| Crystal | Space group | Case | Functional | Remark | Result |
|---|---|---|---|---|---|
| hydrolytic Ge–O scission in aqueous acid (H₃O⁺) of the Ge(OH)₃-OSiH₃ cluster representing the oxide of SiGe | - | 2 further explicit waters, etchant at 1 mol/L, associative path | ωB97M-V/SMD//B3LYP-D4 | this method missed its lab check; probably too high, as the hydronium must stay beside the bond | ΔE‡_elec(gas) contribution to ΔG‡ (25 °C) -66.2 kJ/mol; continuum solvation term of the activation Gibbs energy ΔG‡ at 25 °C 58.2 kJ/mol; ZPE correction to the activation free energy at 25 °C 6.7 kJ/mol; ΔH‡_thermal (25 °C, excl. ZPE) -3.3 kJ/mol; entropic barrier −TΔS‡ at 25 °C 60.2 kJ/mol |
| amorphous InGaZnO₄ surface model (OH coverage = 6.9 nm⁻²) | - | band of the skeletal bend at N bonded to two C and Si (the highest in wavenumber of 3 such; one mode per cell) at the reacting site before the step O-SiH2(NEt2)* + H2O → O-SiH2(OH)* + HNEt2 (earlier: SiH2(NEt2)2 binds at O-H and loses NEt2 as HNEt2), 1.2 nm² cell | r2SCAN+rVV10 | one small patch, and a learned potential made the glass | proportion of the band due to the named motion 65 % |
| 2×1-reconstructed Ge(001), otherwise H-terminated | - | reaction SiHCl3(g) → SiHCl2* + Cl* (dissociative adsorption; SiHCl2 goes to the Ge atom and Cl to the B atom) at the two atoms of one dimer (bare Ge and bare B), 2.56 nm² cell | transition-state theory on r2SCAN+rVV10 | this method missed its lab check on barriers | log10 r (r in s⁻¹ per free site), from the gas phase at 1 Torr and 300 °C -0.5; log10 r (r in s⁻¹ per free site), from the gas phase at 1 Torr and 400 °C -0.3; log10 r (r in s⁻¹ per free site), from the gas phase at 1 Torr and 500 °C -0.1; log10 k (s⁻¹) for barrier crossing from the adsorbed state, 300 °C 7.6; log10 k (s⁻¹) for barrier crossing from the adsorbed state, 400 °C 8.2; log10 k (s⁻¹) for barrier crossing from the adsorbed state, 500 °C 8.6 |
| surface decomposition of CH₃CHCHC* to CH₃CCHC* + H* on the Al termination of Ni₂Al₃(10-11) | - | - | rev-vdW-DF2 | this method missed its lab check | E_a from the adsorbed reactant 0.98 eV |
| m-ZrO₂ | - | Pd_Zr, net spin 1 μB at charge -3 and 0 μB at charge -4 | DFT-HSE06 | it has rearranged away from the named sites | transition level ε(3-/4-) measured from the VBM 4.57 eV; transition level ε(3-/4-) measured down from the CBM 0.72 eV |
| diamond-cubic Ge | Fd-3m, cubic | Ta_Ge, charge +1, Ta relaxed off the site, like an interstitial beside a vacancy | DFT-HSE06 | from a small supercell, whose images affect the defect strongly | d(Ta–Ge) for the nearest Ge atom among the neighbours of Ta and of its original site 2.54 Å; longitudinal spring constant between tantalum and its nearest germanium atom among the neighbors of its relaxed and initial positions 8.5 eV/Å²; interatomic distance from Ta to each of its 2nd to 3rd nearest Ge among the neighbours of Ta and of its original site 2.61 Å; Ta–Ge bond-stretching force constant k (2nd–3rd closest Ge among the neighbours of Ta and of its original site) 6.0 eV/Å²; d(Ta–Ge) for the 4th closest Ge atom among the neighbours of Ta and of its initial site 2.64 Å; Ta–Ge stretching force constant for the 4th nearest Ge among the neighbors of Ta and of its initial site 6.1 eV/Å² |
| bare Pt(111) | - | Mo atom (bonded to 2 O and 2 Cl, and to 2 Pt of the surface) of intact adsorbed MoO2Cl2, coverage 0.94 per nm² | r2SCAN on r2SCAN+rVV10 geometries | partly dissociated, with a bond stretched by over 18% | ground-state Bader charge of Mo 2.21 e; Bader charge of Mo with the core hole (hole charge included) 1.77 e; core-hole-induced increase in the adsorbate's Bader electron count (overestimates CT) 1.11 |
| alpha-NbO₂ | I4₁/a, tetragonal | Wᵢ | DFT-HSE06 | this charge state isn't settled | nearest-neighbour W–O distance, charge state +4 2.09 Å; nearest-neighbour W–O distance, charge state +2 2.09 Å; nearest-neighbour W–O distance, charge state 0 2.09 Å |
| amorphous Ga-Zn oxide (Ga:Zn = 5:1) | - | O atom (bonded to 2 Ga and 1 Zn at 1.81 to 1.94 Å) (the lower in coupling of 2 such), defect-free, quenched sample 5 | LAK on r2SCAN geometries | such values missed their lab check; a learned potential made the glass; the sign means little, as η is near 1 | C_Q(¹⁷O) -4.50 MHz |
| amorphous phase of In-Ga-Zn-O with 10:1:1 cation stoichiometry | - | O atom (of a hydroxyl; neighbours In at 2.15 Å (which has 5 O), In at 2.16 Å (5 O), In at 2.33 Å (6 O); H at 0.968 Å; 0.97 Å from the defect) at interstitial H (charge +1; as a hydroxyl; nearest metals In at 2.7 Å, In at 2.7 Å, In at 2.9 Å, Zn at 3.1 Å and In at 3.1 Å) | HSE06 ΔSCF on r2SCAN geometries | a learned potential made the glass; without the cell's charged background, about 0.2 eV higher per unit of positive charge | O 1s core-level shift (CLS) from the mean O binding energy in the pristine film 2.00 eV |
| gaseous AgCl(CO) | - | name: carbonylchlorosilver | binary-encounter-Bethe (BEB) theory on G0W0 levels//ωB97X-D3(BJ) | not checked against measurements | total electron-impact ionization cross section at 70 eV 11.9 Å²; total electron-impact ionization cross section at 100 eV 11.8 Å²; total electron-impact ionization cross section at 200 eV 9.73 Å²; total electron-impact ionization cross section at 500 eV 5.95 Å²; total electron-impact ionization cross section at 1000 eV 3.67 Å² |
| V_O near the a-Al₂O₃/a-SiO₂ interface | - | 5.2 Å into the amorphous Al2O3 from interface 1 | HISS | one site in one model; shallow levels aren't counted; a nearby site is lower; a lower state of another sort isn't counted; includes a wider rearrangement of the stack; a lower structure may be missing | lowest-formation-energy charge state with the Fermi level at the valence band edge of amorphous Al₂O₃ 2 e; equilibrium defect charge in the n-type limit, E_F = E_C of amorphous Al₂O₃ -2 e |
| Si₂CN₄ | Aea2, orthorhombic | Zr_Si | DFT-HSE06 | this charge state isn't settled | nearest-neighbour Zr–N distance, charge state 0 2.02 Å; zirconium displacement from the lattice site in the 0 charge state 0.33 Å; nearest-neighbour Zr–N distance, charge state -2 2.09 Å; zirconium displacement from the lattice site in the -2 charge state 0.69 Å |
| single W adatom at a close-packed step on the Rh(100) surface | - | - | transition-state theory on RPBE with PBEsol's prefactor | the same calculation in r2SCAN+rVV10 missed its lab check on barriers; the adatom is metastable, as it's lower once it enters or rearranges the surface | edge-diffusion jump rate per path along the base of the step at 25 °C 0.00013 s⁻¹; edge-diffusion jump rate per path along the base of the step at 100 °C 0.26 s⁻¹; edge-diffusion jump rate per path along the base of the step at 250 °C 1500 s⁻¹; edge-diffusion jump rate per path along the base of the step at 400 °C 190000 s⁻¹ |
| TiN(111)/o-Hf₀.₅Zr₀.₅O₂/TiN(111) heterostructure with extra O at an areal density of 5.6 nm⁻² | - | Ti atom (bonded to 3 N at 1.99 to 2.08 Å, 2 O at 2.17 to 2.27 Å and 1 Cl at 2.45 Å; bonded to the added Cl; in the electrode's outer plane that the polarization points towards) at interstitial Cl (1.5 Å into the orthorhombic Hf0.5Zr0.5O2 from the electrode's outer plane that the polarization points towards) in a stack | r2SCAN ΔSCF | atoms' shifts narrowly missed their lab check; one small model of the interface; the oxide has a head-to-head domain wall; includes a wider rearrangement of the stack; atoms move off their sites | Ti 2p core-level shift relative to the same atom in the defect-free structure -0.33 eV |
| amorphous phase of In-Ga-Zn-O with 2:3:1 cation stoichiometry | - | O atom (bonded to 1 In, 1 Ga and 1 Zn; 4.00 Å from the defect) at interstitial H (charge +1; as a hydroxyl; nearest metals Ga at 2.4 Å, Ga at 2.6 Å, In at 2.7 Å, Ga at 2.8 Å and Ga at 3.0 Å) | HSE06 on r2SCAN geometries | such values missed their lab check; a learned potential made the glass | C_Q(¹⁷O) 4.52 MHz |
| HfN | Fm-3m, cubic | Rh_N | RPBE on r2SCAN geometries | not checked against measurements | solution energy of Rh relative to bulk Rh and N₂ 5.28 eV |
| TiO₂ in the rutile structure with Ti partially replaced by In and Ta (1 and 1, respectively, in 16 formula units) | - | lowest arrangement found, stress-free, space group Cm, the ideal rutile cell's axes a ≤ b | PBEsol on r2SCAN+rVV10 geometries | not checked against measurements; the rutile cell can't hold a distortion that may lower it | average Born effective charge of Ti along the a axis 6.12 e; average Z*_bb(Ti) 6.12 e; avg. Ti Born effective charge (BEC, cc component) 7.46 e; average Born effective charge of In along the a axis 3.91 e; average Z*_bb(In) 3.91 e; avg. In Born effective charge (BEC, cc component) 4.04 e |
| N(CH₃)₂-precovered (3.6 nm⁻²), Al-terminated Al₃Ta(110) with adsorbed CH₃ | - | 1.4 nm² cell | RPBE//rev-vdW-DF2 | the same calculation in rev-vdW-DF2 missed its lab check on clean surfaces | adsorption energy E_ads (negative = bound) -1.43 eV; adsorption energy relative to that on the clean surface (positive = destabilized) 0.36 eV |
| ordered Hf₀.₅Zr₀.₅O₂ | Pc, monoclinic | C_O-Ga_Hf pair, polar orthorhombic phase, Hf and Zr in alternate (001) planes, charge +3, at a 3-fold site of O, C1 symmetry, local vibrational mode: the 2nd highest of 4 | HSE06 at r2SCAN's lattice | its lab check passed, but had no case like this; the structure may be metastable in r2SCAN | harmonic vibrational wavenumber 1001 cm⁻¹ |
| NbSi₂ | P6₂22, hexagonal | interstitial Be (Beᵢ) diffusion | DFT-r2SCAN | - | net atomic charge of Be from Bader analysis, lowest-energy state 1.31 e; Be magnetic moment in the lowest-energy configuration 0 μ_B; ground-state relaxation volume 9.1 Å³; shortest Be-Si distance in the lowest-energy state 2.05 Å; shortest Be-Nb distance in the lowest-energy state 2.62 Å |
| amorphous phase of In-Ga-Zn-O with 2:1:2 cation stoichiometry | - | O atom (bonded to 2 Ga and 1 Zn; 3.01 Å from the defect) at interstitial H (charge -1; as H on metal; nearest metals Zn at 1.6 Å, In at 1.9 Å, Ga at 3.4 Å, Zn at 3.5 Å and Zn at 3.5 Å) | LAK on r2SCAN geometries | such values missed their lab check; a learned potential made the glass; usually not the lowest form at this charge | C_Q(¹⁷O) 4.43 MHz |
| reaction Al(Me-amd)(CH3)* → Al(Me-amd)* + CH3* on Al/Cu-terminated η2-CuAl(001) (axes b < c < a) | - | Me-amd: N,N'-dimethylacetamidinate | optB88-vdW//rev-vdW-DF2 | this method puts whole depositions too far uphill | energy of reaction with all species adsorbed separately 0.71 eV |
| β-Si₃N₄ | - | Hf_Si-V_N pair, charge 0, spin 1/2, on the N site with 3 Si at a mean 1.73 Å, about Cs symmetry, nucleus: N with 3 Si at 1.75 to 1.79 Å and 1 Hf at 2.74 Å, 2.74 Å from the atom with the most spin | PBEsol on HSE06 geometries | - | isotropic hyperfine parameter A_iso of ¹⁴N 30.3 MHz; ¹⁴N dipolar HFCC A_dip (A∥ = A_iso + 2A_dip) 2.70 MHz; ¹⁴N NQCC -1.75 MHz; integrated spin magnetization in the atom's Voronoi volume 0.067 electrons |
| GaN(10-10), with one NH2 on each top Ga and one H on each top N | - | reaction N-H* + AlMe3 → N-AlMe2* + CH4 (first ligand exchange), 0.99 nm² cell | rev-vdW-DF2//r2SCAN+rVV10 | not checked against measurements | adsorption energy E_ads of the reactant (negative = exothermic) -1.35 eV; overall reaction energy ΔE (isolated reactants → isolated products) -1.92 eV; ΔE_rxn (separated reactants → separated products, best site found) -2.35 eV; reaction energy from isolated reactants to adsorbed products (before desorption) -2.06 eV; desorption energy of the gas-phase product 0.14 eV |
| substitutional S on Si sites at the (101) twin boundary in C54 TiSi₂ | - | 2.49 solute atoms per nm², with a the shortest axis and c the longest | DFT-r2SCAN | the solute's site lies off the boundary plane | min. S-Ti interatomic distance, d_min 2.50 Å; min. S-Si interatomic distance, d_min 2.71 Å; Bader partial charge on the S solute -1.16 e; dilation normal to the GB plane relative to the clean GB 0.09 Å |
| amorphous indium-zinc oxide (1:2 In:Zn) | - | O atom (neighbours Zn at 1.93 Å (which has 4 O), Zn at 1.96 Å (4 O), In at 2.17 Å (6 O), In at 2.35 Å (6 O)), defect-free, quenched sample 3 | LAK ΔSCF on r2SCAN geometries | not checked against measurements; a learned potential made the glass | O 1s core-level shift (CLS) from the mean O binding energy in the pristine film -0.15 eV |
| initially adsorbate-free TiN(100) slab with F added at an areal density of 2.8 nm⁻² | - | recoil ejection of TiF from the surface, kick along the outward normal to the group TiF as a whole, which has 5 Ti-N bonds to the surface and whose Ti lies 1.82 Å below the highest atom, 0.71 nm² cell at 0 K, one trajectory after a recoil of 8.526 eV | r2SCAN molecular dynamics | - | maximum atomic displacement in the slab as the TiF clears the surface 0.38 Å |
| clean InSb (110) facet | - | reaction AsH2C(CH3)3(g) → AsHC(CH3)3* + H* (dissociative adsorption; AsHC(CH3)3 goes to the In atom and H to the Sb atom) at two bonded surface atoms (bare In and bare Sb), 1.80 nm² cell | r2SCAN+rVV10 | this method missed its lab check on barriers | activation energy from the adsorbed state 1.33 eV; apparent activation energy (TS relative to the separated reactants) 0.43 eV; ΔE‡_rev 0.98 eV |
| oxidation of the Si–Ge bond in SiH(GeH₃)(OH)-GeH₃ (a cluster model of SiGe) by aqueous H₂O₂ in the presence of NH₃ | - | 3 further explicit waters, etchant at 1 mol/L, its parts already together, multistep oxidation | LC-ωPBE-D3(BJ)/SMD//B3LYP-D4 | this method missed its lab check; the change with temperature is unreliable; ωB97M-V's barriers for Ge and SiGe are far above those from measured etch rates | per-bond log10 TST rate (rate in s⁻¹) for 1 M preassociated etchant at T = 80 °C 1.2 |
| amorphous In-Ga-Zn oxide (In:Ga:Zn = 5:1:3) | - | O atom (bonded to 2 In and 2 Zn; 3.28 Å from the defect) at an O vacancy (charge +2; the missing O was bonded to 1 In, 1 Ga and 1 Zn; nearest metals Ga at 1.8 Å, Zn at 2.1 Å, In at 2.4 Å, Zn at 3.3 Å and In at 3.4 Å) | LAK on r2SCAN geometries | such values missed their lab check; a learned potential made the glass | C_Q(¹⁷O) 3.03 MHz |
| cubic SrTiO₃ (Pm-3m) with Sn at 12.5% of the Ti positions and a dopant density of 2.1 × 10²¹ /cm³ | - | periodic array of neutral dopants, at the undoped r2SCAN lattice, no spin-orbit coupling | DFT-r2SCAN | not checked against measurements; forms that distort the whole host were lower | energy of the lowest split conduction-band-edge level in the doped crystal relative to the undoped edge -22.572 eV; spectral weight (split conduction band edge, lowest level) 10 %; ΔE of the second-lowest split CBM level (doped minus undoped) 0.064 eV; CB-edge spectral weight in the 2nd-lowest split level 61 %; change in energy on doping of the third-lowest component of the split conduction band edge 0.702 eV; spectral weight of the third-lowest split conduction-band-edge level 26 % |